Crystal & System & Theory & Remark & Shortest N(adsorbate)-Ta(surface) bond length [Å] \\
\hline
trisilylamine adsorbed on bare θ-TaN(0001), ending in Ta & coverage 1.12 per nm², intact & rev-vdW-DF2 & the surface is metastable, as it has a lower form; at best metastable, as a reacted form is lower in r2SCAN+rVV10 & 2.22 \\